{"compound": "Cs3MoReO8", "space_group": "R3m", "method": "r2SCAN", "CBM effective mass [mₑ]": 26.00}
{"compound": "Li2PbSiSe4", "space_group": "Cm", "method": "r2SCAN", "CBM effective mass [mₑ]": 0.38}
{"compound": "InCrO3", "space_group": "R-3", "method": "r2SCAN+U", "CBM effective mass [mₑ]": 0.37}
{"compound": "Tl2CuNiCl6", "space_group": "I4/mmm", "method": "r2SCAN+U", "CBM effective mass [mₑ]": 2.80}